Calculated properties

DFT (r2SCAN) predicts that orthorhombic HfTi2N3 (Immm) has a G-modulus of 180 GPa and an E of 444 GPa. DFT (r2SCAN) predicts that LaPdSn (P63/mmc) has a G-modulus of 17 GPa and an E of 48 GPa. r2SCAN+rVV10 gives tetragonal La5PSe4 (I4/mmm) a G-modulus of 39 GPa and an E of 100 GPa. r2SCAN+rVV10 predicts that Sn5Se4 (P21/c) has a G-modulus of 11 GPa and an E of 29 GPa. r2SCAN+rVV10 gives rhombohedral Sb8Te9 (R-3m) a G-modulus of 21 GPa and an E of 52 GPa. DFT (r2SCAN) predicts that monoclinic NdTm3S6 (P21/m) has a G-modulus of 39 GPa and an E of 102 GPa. DFT (r2SCAN) predicts that orthorhombic SrCuIn4 (Cmcm) has a G-modulus of 27 GPa and an E of 68 GPa. DFT (r2SCAN) predicts that orthorhombic SrCr2O4 (Pmmn) has a G-modulus of 62 GPa and an E of 162 GPa. DFT (r2SCAN) gives Ba24MnZr5O36 (P-3) a G-modulus of 39 GPa and an E of 101 GPa. DFT (r2SCAN) predicts that triclinic Ta2Nb6W (P-1) has a G-modulus of 42 GPa and an E of 118 GPa. DFT (r2SCAN) gives tetragonal Pt5HgP (P4/mmm) a G-modulus of 57 GPa and an E of 157 GPa. r2SCAN+rVV10 gives UZrC2 (R-3m) a G-modulus of 119 GPa and an E of 286 GPa. r2SCAN+U predicts that monoclinic Ca2CrTaO6 (P21/c) has a G-modulus of 106 GPa and an E of 268 GPa. r2SCAN+rVV10 predicts that Ba2O(SeO4) (P21/c) has a G-modulus of 23 GPa and an E of 60 GPa. r2SCAN+U predicts that cubic Ba2NiUO6 (Fm-3m) has a G-modulus of 59 GPa and an E of 153 GPa. DFT (r2SCAN) predicts that orthorhombic Dy4NiRh3 (Pmmm) has a G-modulus of 36 GPa and an E of 99 GPa. DFT (r2SCAN) predicts that Li2HfTeO6 (R3) has a G-modulus of 104 GPa and an E of 249 GPa. DFT (r2SCAN) predicts that monoclinic Na3CaMnN3 (C2/m) has a G-modulus of 14 GPa and an E of 37 GPa. DFT (r2SCAN) predicts that LiPd2Be (Fm-3m) has a G-modulus of 65 GPa and an E of 168 GPa. DFT (PBEsol) gives higher manganese silicide Mn4Si7 a G-modulus of 143 GPa and an E of 350 GPa. DFT (r2SCAN) gives MnP-type ZrTe (Pnma) a G-modulus of 50 GPa and an E of 126 GPa. DFT (r2SCAN) gives orthorhombic CeRhAl (Pnma) a G-modulus of 32 GPa and an E of 87 GPa. r2SCAN+rVV10 gives Pr3CuSi3 (Imm2) a G-modulus of 52 GPa and an E of 130 GPa. r2SCAN+rVV10 predicts that tetragonal PdInSb (P42/mmc) has a G-modulus of 24 GPa and an E of 66 GPa.